CaPt3O6 (Cmmm) / r2SCAN+rVV10 / density: 10.18 g/cc / ΔE vs. competing phases: -42 meV/atom / cohesive energy: 5.05 eV per atom
B2 ScAl (Pm-3m) / DFT (r2SCAN) / density: 3.12 g/cc / ΔE vs. competing phases: 7 meV/atom / cohesive energy: 4.28 eV per atom / DOS(E_F): 0.36 per eV per atom